- Cu2SnTe3 (copper tin telluride) (space group Imm2), 4.5 GPa: MN15-L N(E) within ~0.2 eV of EF 0.046 states/eV per atom
- MgNbSb (space group P4/nmm): rev-vdW-DF2 N(E) within ~0.2 eV of EF 0.859 states/eV per atom
- intermetallic NbVFe (space group Imma): optB88-vdW N(E) within ~0.2 eV of EF 1.313 states/eV per atom
- intermetallic RuAl (space group I41/amd), fixed RuPt cell: r²SCAN N(E) within ~0.2 eV of EF 1.093 states/eV per atom, mean Fermi speed 2.969 10⁵ m/s, Drude plasma energy ħω_p averaged over directions 4.377 eV, basal-plane Drude plasma energy ħω_p 4.478 eV, bare c-axis plasma frequency ωp,c 4.167 eV, ρ × λ (directional average) 8.723 10⁻¹⁶ Ω m²
- intermetallic PdAu7 (space group Fm-3m): HISS N(E) within ~0.2 eV of EF 0.210 states/eV per atom
- Lu4PAsBiSb (space group P2/m), fixed Sc4PAsBiSb cell: HSE N(E) within ~0.2 eV of EF 0.112 states/eV per atom
- PtAg3 (space group Pm-3m): WC (remark: doubtful) N(E) within ~0.2 eV of EF 0.286 states/eV per atom
- intermetallic Zr2Pd2LiAg (space group Amm2): r2SCAN+D3(BJ)-ATM N(E) within ~0.2 eV of EF 0.441 states/eV per atom
- CdLaPt2Al2 (space group P-3m1): HSE N(E) within ~0.2 eV of EF 0.353 states/eV per atom
- intermetallic LaPt2Al3 (space group P6/mmm): r²SCAN N(E) within ~0.2 eV of EF 0.504 states/eV per atom, Drude plasma energy ħω_p averaged over directions 5.733 eV, basal-plane Drude plasma energy ħω_p 5.625 eV, bare c-axis plasma frequency ωp,c 5.942 eV, ρ × λ (directional average) 11.67 10⁻¹⁶ Ω m², basal-plane ρλ 11.12 10⁻¹⁶ Ω m²
- intermetallic PdSnBi2 (space group Cmmm): DFT-LDA N(E) within ~0.2 eV of EF 0.561 states/eV per atom
- HfZrCu4 (space group F-43m): WC N(E) within ~0.2 eV of EF 1.330 states/eV per atom